Formula  Case  Functional  net spin within the atom's Voronoi cell [electrons]
Si-I  (In_Si + Fe_i) complex, charge 0, spin 3/2, about C2v symmetry, nucleus: Si with 4 Si at 2.34 to 2.36 Å, 4.57 Å from the atom with the most spin, mean of 4 alike  r2SCAN on HSE06 geometries  0.012